Calculated properties

compound, system, functional, remark, "effective co-ordination number of cation layer 1, counting inwards from the face with positive bound polarisation charge", "effective co-ordination number of cation layer 2, counting inwards from the face with positive bound polarisation charge", "effective co-ordination number of cation layer 3, counting inwards from the face with positive bound polarisation charge", "effective co-ordination number of cation layer 4, counting inwards from the face with positive bound polarisation charge", "effective co-ordination number of cation layer 5, counting inwards from the face with positive bound polarisation charge", "effective co-ordination number of cation layer 6, counting inwards from the face with positive bound polarisation charge"
vacuum-separated ZrO2 (101) slab containing 8 cation planes and constructed from the non-centrosymmetric orthorhombic structure (space group Pca2_1), "top and bottom surfaces each with 1 NH replacing oxygen per 37 Å² cell, polar direction c", r2SCAN+rVV10, not checked against measurements; it may have no barrier to the lower form; only metastable, 5.2, 6.7, 6.6, 6.6, 6.4, 6.4